DFT results

a-InGaZnO4 cooled at a rate of 3 × 10¹² K/s, nearest metal to an H on metal at an O vacancy holding two H (charge +2) / HSE06 ΔSCF on r2SCAN geometries (remark: not checked against measurements; a learned potential made the glass; some sites include a lasting rearrangement of the glass) / 1-standard-deviation spread of the Ga 2p XPS chemical shift over the 5 sites at which that atom is gallium 0.22 eV
alpha-Al2O3, silicon substitutional on aluminum, energetically preferred configuration in each charge state / r2SCAN (remark: not checked against measurements) / lowest principal elastic dipole moment at charge -1 and E_F = E_v (positive sign: defect expands the lattice) 5.3 eV / middle eigenvalue of the elastic dipole tensor, charge state -1, E_F at the valence band maximum (positive for lattice expansion) 20.0 eV / largest elastic dipole eigenvalue at charge -1, Fermi energy at the valence-band maximum (positive if the lattice expands) 20.0 eV
RuSi (space group Pm-3m, no. 221), V_Ru–B complex, B coordinated by 2 Si and 4 Ru, host Si displaced from the lattice sites / r2SCAN / minimum B-Si distance 1.93 Å / minimum B-Ru distance 2.09 Å / off-center displacement of B from the vacancy at the nearest ideal Si site 1.24 Å / distance from B to the nearest Ru vacancy 3.4 Å
gas-phase dissociation GaHMeCl⁻ → GaHCl + CH3⁻ / ωB97M-V//ωB97X-D3(BJ) (remark: not checked against measurements) / E_diss at 0 K 3.67 eV
InP, copper at an interstitial site, net charge +1 e / PBEsol (partly with r2SCAN force constants) + T-matrix (remark: not checked against measurements; the defect's scattering is probably a little low; a weak resonance can come from the cell's size; rough, as an atom is too loosely held to be harmonic) / frequency of resonant phonon scattering 0.83 THz
uncovered (110) surface of TiO2 in the rutile structure, etch step *OH + *OH → *O + H2O(g) (H2O forming from OH and a neighbouring OH; once the site has reacted with 2 HF), 1.15 nm² surface cell / ωB97M-V//r2SCAN+rVV10 (remark: not checked against measurements; sensitive to the slab's thickness; the initial surface may have a lower form) / energy of reaction with the products at infinite separation 2.27 eV / E_rxn to the adsorbed product state 0.58 eV
gas-phase reaction ZrCl(OiPr)3 → Zr(OiPr)3 + Cl / PBE0-D3(BJ) / d(Zr-Cl) to the leaving ligand in the reactant 2.398 Å / overall Wiberg-Mayer bond order between the leaving ligand and the rest of the complex 0.83 / relaxed force constant of the bond that breaks 195 N/m / net Bader charge on the leaving group in the reactant -0.71 e / vertical electronic dissociation energy (unrelaxed fragments) 531 kJ mol⁻¹
the 180° domain wall on (100) in tetragonal PbTiO3, at +1% biaxial strain across the polar axis / r2SCAN+rVV10 / d_mean(Ti) inside a domain 2.007 Å / d_mean(Pb) inside a domain 2.659 Å / average length of the bonds formed by Ti at the domain boundary 2.002 Å / average length of the bonds formed by Pb at the domain boundary 2.820 Å / mean lead bond length at the transition state of the moving domain wall 2.825 Å / mean titanium bond length at the transition state of the moving domain wall 1.994 Å
thermal ALD of PtSi on Si-terminated PtSi(011) (b < a < c setting) using PtCl2(CO)2 followed by SiH3N(CH3)2, doses: 10 Pa for 2 s then 100 Pa for 10 s, with 5 s purges / a mean-field microkinetic model on optB88-vdW//rev-vdW-DF2 (worse than guessing on published processes) (remark: this model missed its lab check; growth from the precursor alone may be false; the model has no sink for the precursor's carbon, so any that stays limits growth; some by-products' volatility is assumed; saturation is unsure, as dense layers rebuild the surface; self-limited growth, with solid SiC favoured) / net Pt gain per ALD cycle at a substrate temperature of 300 °C 9.8 atoms/nm² / net Si gain per ALD cycle at a substrate temperature of 300 °C 9.8 atoms/nm²
CsCl-type CdLu (space group Pm-3m, no. 221), at the r2SCAN equilibrium geometry / LAK + Boltzmann transport with a constant relaxation time (remark: the same calculation in r2SCAN missed its lab check on Hall coefficients for a constant mean free path; the mean Hall coefficient's sign depends on the scattering that is assumed) / low-field ordinary Hall constant at 295 K (positive if hole-like) 0.869 ×10⁻¹⁰ m³/C
aqueous-phase ligand substitution ([SbCl(OH)3]⁻ + Cl⁻ + H⁺ ⇄ [SbCl2(OH)2]⁻ + H2O) / PBE0-D3(BJ)/SMD//B3LYP-D4 with 12 explicit outer waters (remark: not checked against measurements, and ωB97M-V/SMD's mean absolute error on binding constants is 1.8 log units) / logarithmic equilibrium constant log K at 25 °C 1.4
neutral loss of YI(OH) from rearranged gaseous YI2(OH)⁺ yielding I⁺ / ωB97M-V//ωB97X-D3(BJ) (remark: not checked against measurements; includes a large, rough spin-orbit shift) / E_diss at 0 K 5.49 eV
MgPPd5 (space group P4/mmm, no. 123) / r2SCAN + spin-orbit coupling + Boltzmann transport (remark: the same calculation in r2SCAN missed its lab check) / ρ_a(373 K), phonon-limited 16.6 μΩ cm / ρ_c(373 K), phonon-limited 11.4 μΩ cm / ρ_ph,avg at 373 K (average over directions) 14.4 μΩ cm
free-standing (101) slab of tetragonal (P42/nmc) ZrO2 with 5 cation layers, each surface loses 1 O per 45 Å² cell and gains 2 F per O lost, hkl referred to a 3.6 × 3.6 × 5.2 Å cell / one-shot HSE06 on r2SCAN+rVV10 orbitals and geometries (remark: not checked against measurements; the k-mesh can miss a band edge) / mean IE of the two faces 8.93 eV / electron affinity averaged over both surfaces 3.14 eV / calculated energy band gap (counting any surface states) 5.79 eV
amorphous oxide of In and Zn in the atomic ratio 1:3, O atom (bonded to 4 Zn; to 3 Zn without the defect; 3.12 Å from the defect) at interstitial H (charge +1; as a hydroxyl; nearest metals Zn at 2.3 Å, In at 2.5 Å, Zn at 2.7 Å, Zn at 2.7 Å and Zn at 2.8 Å) / HSE06 on r2SCAN geometries (remark: such values missed their lab check; a learned potential made the glass; includes a lasting rearrangement of the glass) / ¹⁷O quadrupole coupling constant (C_Q) -1.96 MHz
amorphous SiCN:H dielectric whose H atomic fraction is 21% (represented by Si46N32C26H28), one Kr atom, at the minimum-energy site of one simulation cell, centre 2.22 Å from the closest atom of the guest-free glass, closest contact Kr···H = 2.28 Å / r2SCAN on r2SCAN+rVV10 geometries (remark: not checked against measurements; the glass is a bond-switching model) / energy of solution from the gas phase (negative if energetically favourable) 0.69 eV
an isolated pair of neutral Kr and Tl atoms, lowest electronic state found, the interaction energy over the bare nuclei's repulsion / scalar-relativistic r2SCAN (remark: not checked against measurements) / screening function φ(0.8 Å) 0.0127 / screening function φ(0.9 Å) 0.00887 / screening function φ(1 Å) 0.00623
Ru_Pt in free-standing monolayer 1T-PtS2 / r2SCAN+rVV10 (remark: a lower bound, as the guest's own compounds aren't counted; not checked against measurements) / E_f(q = 0), Pt-rich, μ_Ru = μ(hcp Ru) 1.01 eV / E_f(q = 0), S-rich, μ_Ru = μ(hcp Ru) -0.10 eV
Si-N bond scission by aqueous NH3 in Si(NH2)2F-NHSiH3 (a model cluster for Si3N4), microsolvated by 3 extra waters, 1 mol/L etchant, associative route / ωB97M-V/C-PCM//B3LYP-D4 (remark: this method missed its lab check) / Gibbs free energy of the reactant complex relative to the separated reactants at 25 °C 29.7 kJ mol⁻¹ / Gibbs energy change from the separated reactants to the first intermediate (adduct) at 25 °C 32.9 kJ mol⁻¹ / ΔG‡(TS2, H transfer) measured from the separated reactants at 25 °C 33.6 kJ mol⁻¹ / Gibbs energy ΔG of the 2nd intermediate (addition complex) relative to the infinitely separated reactants at 25 °C -14.6 kJ mol⁻¹ / ΔG(isolated reactants → TS3) at 25 °C with the Si-N bond forming in TS3 50.6 kJ mol⁻¹ / Gibbs free energy of the third intermediate (adduct) relative to the separated reactants at 25 °C 41.1 kJ mol⁻¹
5-atom tantalum cluster on the (110) surface of molybdenum, adsorption only, no surface reaction / RPBE (remark: the same calculation in r2SCAN+rVV10 missed its lab check) / energy of the heaped or upright form less the flat-lying form 1.36 eV
CH2CHCH2 adsorbed on Ni-terminated δ-Ni2Si(100) (axes b < a < c), surface cell area 1.05 nm² / RPBE//rev-vdW-DF2 (remark: not checked against measurements; the surface itself rearranges; a forced packing, past saturation) / average formation energy per adsorbate at a coverage of 8.6 nm⁻², relative to gas-phase CH4 and H2 4.97 eV
perovskite SrTiO3, (110) film clamped to the lattice of SrIrO3, space group Cc / PBEsol (remark: not checked against measurements) / lowest zone-centre optical mode frequency (20-atom cell, LO–TO splitting neglected) 34 cm⁻¹ / max. optical phonon freq. at Γ (20-atom cell, no NAC) 811 cm⁻¹
gas-phase reaction SnFCl3 → SnFCl2 + Cl / CCSD(T)//PBE0-D3(BJ) / bond dissociation energy at 298 K (as an enthalpy) 348.3 kJ mol⁻¹
reaction RhCp(CO)2* → RhCp(CO)* + CO* on Rh(111) precovered with 1.9 (Cp) per nm², surface cell area 1.57 nm² / rev-vdW-DF2 (remark: this method missed its lab check on clean surfaces' barriers) / reaction barrier measured from the adsorbed reactant 0.09 eV / transition-state energy relative to the gas-phase reactant -3.07 eV / ΔE_TS relative to the clean surface (gas-phase reference for both) 0.06 eV
gas-phase reaction AlH2(EtCp) → AlH + EtCpH, EtCpH: 1-ethylcyclopentadiene / optB88-vdW//PBE0-D3(BJ) (remark: the same calculation in ωB97M-V missed its lab check on main-group barriers; the saddle lies below the separated products; a bond opens before this saddle, over an unknown barrier) / ΔH‡ at 298 K for one step 173.1 kJ mol⁻¹
amorphous In-Ga-Zn oxide (In:Ga:Zn = 5:1:3), O atom (neighbours Zn at 2.03 Å (which has 4 O), Zn at 2.06 Å (4 O), In at 2.24 Å (5 O), In at 2.26 Å (5 O); 2.94 Å from the defect) at an O vacancy (charge +1; the missing O was bonded to 4 In; nearest metals In at 2.0 Å, In at 2.0 Å, In at 2.3 Å, In at 3.6 Å and In at 3.7 Å) / r2SCAN (remark: not checked against measurements; a learned potential made the glass; it may ionize in a larger cell; this form is never the stable one in HSE06) / ¹⁷O a_iso -32.9 MHz / smallest-magnitude principal value of the ¹⁷O hyperfine tensor -26.1 MHz / ¹⁷O hyperfine principal value (intermediate in magnitude) -26.2 MHz / principal ¹⁷O hyperfine coupling constant of largest magnitude -46.3 MHz
the Si adatom on Mo/Si-terminated A15 Mo3Si(211), ideal cut, lowest-energy termination / PBEsol (remark: the same calculation in r2SCAN missed its lab check on pure metals' adatoms; a lower path may exist; this ideal face wouldn't be stable in equilibrium) / migration barrier along [01-1] 1.56 eV
gas-phase reaction Hf(OMe)4(NH3) → Hf(OMe)4 + NH3 / ωB97M-V//PBE0-D3(BJ) (remark: not checked against measurements) / bond dissociation energy at 298 K (as an enthalpy) 60.0 kJ mol⁻¹ / ΔG_rxn at 298 K and 1 bar 22 kJ mol⁻¹ / ΔG_rxn at 500 K and 1 bar -2 kJ mol⁻¹ / ΔG_rxn at 700 K and 1 bar -26 kJ mol⁻¹
Si3N4 (amorphous, 4.3 NH2 + 4.3 NH per nm²), surface N atom (bonded to H and Si, and to O of the adsorbate; 0.5 Å below the adsorbate-free surface's top heavy atom) beside reacted O2 (split into O (on N) and O (on Si)), 0.86 nm⁻² coverage / PBEsol ΔSCF on r2SCAN+rVV10 geometries (remark: its lab check passed, but had no case like this; one small patch, and a learned potential made the glass; the surface is metastable, as it has a lower form; other products may be lower; less sure, as electrons probably drifted into a level that the hole pulls down) / binding energy E_b of the nitrogen 1s level with respect to the vacuum level of the surface without adsorbates (calibrated to one measured line) 403.59 eV / N 1s binding energy shift relative to the substrate peak 2.43 eV
the aqueous oxidation of the Ge-Ge bond of Ge(GeH3)3-GeH3 (a cluster model of germanium) by peracetic acid, 3 further explicit waters, etchant at 1 mol/L, one-step oxidation / r2SCAN-D4/SMD//B3LYP-D4 (remark: this method missed its lab check; B3LYP-D4 and ωB97M-V disagree, so the saddle may be misplaced; ωB97M-V's barriers for Ge and SiGe are far above those from measured etch rates) / Gibbs free energy barrier at 25 °C (largest rise from the reactants or any preceding minimum) 94.1 kJ mol⁻¹ / base-10 logarithm of the per-bond Eyring rate in s⁻¹ at 25 °C and an etchant concentration of 1 mol L⁻¹ -3.7
polar orthorhombic (Pca21) ZrO2 with Er on 6.25% of the cation sites and compensating vacancies on 1.56% of the O sites, (111) film at -2% biaxial strain, one quasi-random Zr30Er2O63 cell / PBEsol (remark: not checked against measurements) / a 5.215 Å / b lattice parameter 5.032 Å / c 5.078 Å
Ni4SiY (space group Cmmm, no. 65), a < b setting / PBEsol + Boltzmann transport (remark: the same calculation in r2SCAN missed its lab check) / phonon-limited electron mean free path at 295 K along the a axis, calculated as ρλ divided by the phonon-limited resistivity 7.71 nm / λ_b at 295 K, electron mean free path from (ρλ)_b/ρ_ph,b 7.98 nm / λ_c at 295 K, electron mean free path from (ρλ)_c/ρ_ph,c 6.91 nm / current-weighted average electronic mean free path in the a direction at 295 K 8.58 nm / current-weighted electron mean free path along the b axis at 295 K 9.07 nm / c-axis electron mean free path at 295 K (current-weighted average) 7.78 nm